First-principles data

DD-PBE0 on HSE06 geometries gives a Cl(C) center in cubic diamond (C) (charge -1, spin 1, about C2v symmetry, nucleus: Cl with 4 C at 1.73 to 2.08 Å, part of the defect, 2.08 Å from the atom with the most spin) a ³⁵Cl quadrupole coupling constant of -57.7 MHz and a spin density integrated over the atom's Voronoi cell of 0.367 electrons.